First-principles data

formula & symmetry & system & theory & remark & result \\
\hline
4H-SiC & - & Cu on the Si site (CuSi), on the 2b site with 4 C neighbours at a mean 1.89 Å, with the pure elements as reservoirs & rev-vdW-DF2 with HSE06 band edges & not checked against measurements & formation energy with Fermi level in mid gap 5.05 eV; most stable charge with Fermi level in mid gap -1 e \\
ZnGaInO$_{4}$ & #10 & F–F defect pair (F$_{\mathrm{i}}$–F$_{\mathrm{O}}$), Ga and Zn ordered in rows, charge +1, spin 1/2, on the O site with 2 Ga and 2 Zn at a mean 1.99 Å, about C1 symmetry & HSE06 hybrid DFT & - & net spin on all the F atoms 0.02 electrons; net spin on all the Ga atoms -0.01 electrons; net spin on all the In atoms 0.00 electrons; net spin on all the O atoms 0.99 electrons; net spin on all the Zn atoms 0.01 electrons \\
the gas-phase dissociative electron attachment e⁻ + TaCl4(NHMe) → TaCl4 + NHMe⁻ & - & - & r2SCAN-D4//ωB97X-D3(BJ) & not checked against measurements & thermochemical threshold energy at 0 K 3.11 eV \\
amorphous In2O3 & - & O atom (neighbours In at 2.06 Å (which has 5 O), In at 2.17 Å (5 O), In at 2.23 Å (5 O), In at 2.45 Å (6 O)), defect-free, quenched sample 2 & r2SCAN meta-GGA & not checked against measurements; a learned potential made the glass & initial-state O 1s binding-energy shift (relative to its element's mean in the defect-free film) 0.26 eV \\